DFT results

| Formula | Case | Functional | Remark | Result |
|---|---|---|---|---|
| OH-terminated amorphous SiO₂ (4.1 OH nm⁻²) | reaction O-H* + RuO4 → O-RuO3(OH)* at a full inhibitor layer of butyltrihydroxysilane (bound by Si(nBu)(OH)3 + H* → SiC4H11O2* + H2O; 2.8 per nm²), surface cell area 1.45 nm² | r²SCAN+rVV10 | one patch of a glass that a learned potential made; the slab has a lower form | reacting H-O distance at the transition state (shorter of two) 1.08 Å; longer reacting H–O bond distance at the saddle point 1.37 Å; TS bond length of the reacting Ru–O pair 2.22 Å |
| amorphous Ta2O5 with 4.7 OH per nm² | reaction O-H* + MoO2Cl2 → O-MoOCl2(OH)* at a full inhibitor layer of aniline (bound by aniline + OH* → C6H6N* + H2O; 3.9 per nm²), less one molecule per cell,, 1.27 nm² cell | r²SCAN+rVV10 | an unconfirmed saddle; one patch of a glass that a learned potential made; the slab has a lower form | reacting H-O distance at the transition state (shorter of two) 1.19 Å; longer reacting H–O bond distance at the saddle point 1.26 Å; TS bond length of the reacting Mo–O pair 2.24 Å |
| Ru (0001), bare | reaction [C5H6O2]H* + Hf(OtBu)4 → [C5H6O2]Hf(OtBu)3* + tBuOH (Hf(OtBu)4 = tetrakis(tert-butoxo)hafnium) at a full inhibitor layer of acetylacetone (enol) (bound by Hacac → C5H7O2* + ½ H2; 2.5 per nm²), less one molecule per cell,, surface cell area 1.57 nm² | r²SCAN+rVV10 | an unconfirmed saddle | reacting H-O distance at the transition state (shorter of two) 1.03 Å; longer reacting H–O bond distance at the saddle point 1.50 Å; reacting Hf-O distance at the transition state (shorter of two) 2.15 Å; longer reacting Hf–O bond distance at the saddle point 2.97 Å |
| Cu (111), bare | reaction [C4H6O2]H* + RuO4 → [C4H6O2]ORuO2(OH)* at a full inhibitor layer of butanoic acid (bound by nPrCOOH → C4H7O2* + ½ H2; 6.1 per nm²), surface cell area 1.48 nm² | r²SCAN+rVV10 | an unconfirmed saddle | TS bond length of the reacting H–O pair 1.09 Å; TS bond length of the reacting C–O pair 2.27 Å; TS bond length of the reacting C–H pair 1.53 Å |
| amorphous Si₃N₄ with 4.3 NH₂ and 4.3 NH per 100 Å² of surface | reaction [C4H6O2]H* + RuO4 → [C4H6O2]ORuO2(OH)* at a full inhibitor layer of butanoic acid (bound by nPrCOOH + NH2* → C4H7O2* + NH3; 4.3 per nm²), less one molecule per cell,, surface cell area 1.16 nm² | r²SCAN+rVV10 | one patch of a glass that a learned potential made; the slab has a lower form | TS bond length of the reacting H–O pair 1.12 Å; TS bond length of the reacting C–O pair 2.51 Å; TS bond length of the reacting C–H pair 1.47 Å |